Simulation summary

| crystal | system | method | remark | result |
|---|---|---|---|---|
| elementary step CH3C(O)CHC(CH2)O* + * → CH2C(O)CHC(CH2)O* + H* on Ir(100) | - | harmonic transition-state theory on optB88-vdW//rev-vdW-DF2 | the same calculation in rev-vdW-DF2 missed its lab check on barriers | log10 of the forward rate constant in s⁻¹ (200 °C) 7.3; log10 of the forward rate constant in s⁻¹ (300 °C) 8.4; log10 of the forward rate constant in s⁻¹ (400 °C) 9.1; log10 of the backward rate constant in s⁻¹ (300 °C, per site at unit coverages) 3.6 |
| reaction Rh(acac)(cod)* → Rh(cyclo[CCH2CH2CHCHCH2CH2CH])(acac)* + H* on Rh(211) precovered with 1.1 acac per nm² | 1.78 nm² cell, acac: acetylacetonate, cod: 1,5-cyclooctadiene | harmonic transition-state theory on RPBE//rev-vdW-DF2 | may be too fast, as any rise to the separated fragments isn't counted; the reactant is unbound in this method, so this means little | log10 of the forward rate constant in s⁻¹ (200 °C) 10.7; log10 of the forward rate constant in s⁻¹ (300 °C) 11.1; log10 of the forward rate constant in s⁻¹ (400 °C) 11.5 |